According to r2SCAN ΔSCF on r2SCAN+rVV10 geometries, a surface Ta atom (bonded to 5 N and H, and to C of the adsorbate; 0.7 Å below the adsorbate-free surface's top heavy atom; one of 2 alike) beside intact adsorbed AlMe3 on clean, distorted cubic TaN(100) surface (coverage 0.65 per nm²) (remark: its lab check passed, but had no case like this; the thin slab distorts; the surface is metastable, as it has a lower form; the slab is probably too thin, so it may be 0.4 eV off) has a core-level Ta 4f7/2 binding-energy shift (relative to the substrate's own line) of -0.08 eV, an initial-state part of the Ta 4f7/2 shift (relative to the substrate's own line) of -0.17 eV and a final-state (screening) part of the Ta 4f7/2 shift (relative to the substrate's own line) of 0.09 eV.